Computed values

When Fe2CoGa (F-43m) is calculated with RPA@PBEsol (remark: doubtful: it includes the strain energy of another functional's geometry), the heat of formation is -0.17 eV/atom.